Computed values

| crystal | space group | method | result | observed |
|---|---|---|---|---|
| La2(CN2)3 | C2/c | DD-r2SCANH with spin-orbit coupling | bandgap difference (lowest direct − fundamental, DD-r2SCANH) 0.14 eV | - |
| Sc3SiN2 | P63/mmc | PBEsol | ΔH_f -1.6 eV atom⁻¹ | - |
| BiInTe | P-3m1 | r2SCAN | ΔH_f -0.3 eV atom⁻¹ | - |
| YKSiS4 | P21 | HSE06 | ΔH_f -1.6 eV atom⁻¹ | - |
| CaBi2O7B2 | Pnma | the Bethe-Salpeter equation (on r2SCAN's bands) | S_1 exciton binding energy (BSE) 0.382 eV; energy offset ΔE of the lowest optically bright exciton from the lowest singlet state 0.000 meV; energy of the first non-dark singlet exciton relative to the lowest singlet 0.000 meV; total oscillator strength of the lowest bright exciton 0.95 per nm³; lowest bright exciton oscillator strength for optimally polarised light 2.8 per nm³; singlet–triplet energy gap ΔE_ST 144.5 meV | - |
| Y2ScIn intermetallic | Cmcm | r2SCAN | ΔH_f -0.3 eV atom⁻¹ | - |
| MnB4 | Pnnm | r2SCAN | largest site-resolved magnetic moment 0.73 μB | - |
| strontium indium oxide (SrIn2O4) | P6322 | HSE06 | theoretical minimum direct band gap 2.40 eV; theoretical E_g (with SOC) 2.39 eV | SrIn2O4 (tunnel structure, Pnma): band gap = 3.6 eV |